First-principles data

MACE-MPA-0 (machine-learned potential) run on monoclinic Sn2Pt2S3Se3Te2 in Pm, monoclinic (remark: doubtful: it relaxed to a cell whose proportions differ from the given one's by over 8%) finished: ΘD (elastic) = 142.8 K